crystal; system; theory; remark; ⁷¹Ga NMR quadrupolar coupling parameter C_Q [MHz]; electric-field-gradient (EFG) asymmetry η
a-InGaZnO4 at a low density of 4.75 g/cm³; "Ga atom (bonded to 4 O; 3.64 Å from the defect) at an O vacancy holding one H (charge -1; as H on metal; the missing O was bonded to 2 In and 1 Zn; nearest metals In at 2.1 Å, In at 2.1 Å, Zn at 2.2 Å, Zn at 2.7 Å and Zn at 3.6 Å)"; r2SCAN; "such values missed their lab check; a learned potential made the glass; metals trap two of the electrons, and in HSE06 such forms are almost never as stable as charge +1"; 16.2; 0.72